First-principles data

| Compound | Space group | System | Theory | Remark | Defect formation enthalpy ΔH$_f$ [eV] |
|---|---|---|---|---|---|
| AlCu | C2/m | neutral Cu-on-Al antisite, 36-atom cell, Al-rich | PBE | - | 0.09 |
| ScAlO$_3$ (scandium orthoaluminate) | #148 | neutral Al vacancy, 40-atom host supercell, chemical potentials taken from the elemental phases | r2SCAN | doubtful: it includes the strain energy of another functional's geometry | 13.32 |
| LiOH (anhydrous lithium hydroxide) | - | neutral H vacancy in a sheet, 24-atom host supercell, chemical potentials taken from the elemental phases | PBE | - | 3.00 |
| BiAs (bismuth arsenide) | #160 | neutral As vacancy, As-rich limit, 32-atom supercell | LDA | doubtful: it includes the strain energy of another functional's geometry | 1.54 |
| WMoTe$_4$ (tungsten molybdenum telluride) | #187 | neutral H at an interstitial site, 24-atom host supercell, chemical potentials taken from the elemental phases | rev-vdW-DF2 | - | 0.58 |
| W$_2$Mo$_2$SeTe$_7$ | #6 | neutral W vacancy (next to 1 Se, 5 Te and 2 W), 24-atom host supercell, chemical potentials taken from the elemental phases | rVV10 | - | 1.06 |
| LuScSi$_2$O$_7$ | #5 | neutral O vacancy (site 3 of 4), 33-atom host supercell, chemical potentials taken from the elemental phases | SevenNet-l3i5 (machine-learned potential) | - | 5.84 |
| PdPtTe$_2$ (palladium platinum telluride) | #160 | neutral Pt on the Te site (next to 3 Pd), 28-atom host supercell, chemical potentials taken from the elemental phases | MACE-MPA-0 (machine-learned potential) | doubtful: it includes the strain energy of another functional's geometry | 1.37 |
| Cd4Hg2STe5 | P3m1 | neutral Cd vacancy (site 4 of 4), 36-atom cell, from the pure elements | PBEsol | doubtful: it includes the strain energy of another functional's geometry | 2.80 |
| Cu2Co2AsSb | P4mm | neutral Cu-on-Sb antisite, 24-atom cell, from the pure elements | PBE | - | 0.88 |
| LiHFePO5 | P-1 | neutral O vacancy (site 5 of 5), 36-atom cell, from the pure elements | r2SCAN | not the ground state; doubtful: it includes the strain energy of another functional's geometry | 5.29 |
| Al$_2$CS | #160 | neutral S on the C site, 28-atom host supercell, chemical potentials taken from the elemental phases | SCAN | doubtful: it includes the strain energy of another functional's geometry | -0.46 |
| CaB$_6$ (calcium boride) | #221 | neutral Ca vacancy, B-rich limit, 56-atom supercell | SevenNet-0 (machine-learned potential) | - | 0.45 |
| Mo4Se7Te | P3m1 | neutral Se vacancy (site 3 of 7), 36-atom cell, from the pure elements | MACE-MPA-0+D3(BJ) (machine-learned potential) | - | 2.92 |
| Al$_6$As$_3$SbP$_2$ | #8 | neutral Sb on the P site, 36-atom host supercell, chemical potentials taken from the elemental phases | PBEsol | - | 1.20 |
| SnSi$_3$ (tin silicide) | #5 | neutral Sn self-interstitial, Si-rich limit, 32-atom supercell | vdW-DF-C09 | doubtful: it includes the strain energy of another functional's geometry | 1.23 |